Formula; Symmetry; Theory; Result
Si3Ge2Sn; P3m1; PBEsol; "C33 149.7 GPa; C44 39.75 GPa"
PbCdTe2; R-3m, #166; PBE; "C33 62.29 GPa; C44 21.64 GPa"
ordered In0.4Ga0.2Al0.4As; R3m, #160; PBEsol; "C33 124.1 GPa; C44 29.37 GPa"
CoAuAgGa; P4mm; PBEsol; "C33 161.7 GPa; C44 62.25 GPa; ν (Hill average) 0.370; speed of sound (longitudinal, polycrystalline) 4.039 km/s; polycrystalline transverse sound velocity 1.835 km/s; Debye temperature from elastic constants 252.4 K"